{"formula": "PbCd3S3Se", "sg": "Cm", "case": "neutral Se monovacancy (site 2 of 2), 32-atom simulation cell", "xc": "DFT-PBEsol", "average displacement of first-nearest-neighbor atoms away from the defect site [Å]": -0.174, "largest displacement magnitude among host-lattice atoms [Å]": 1.007}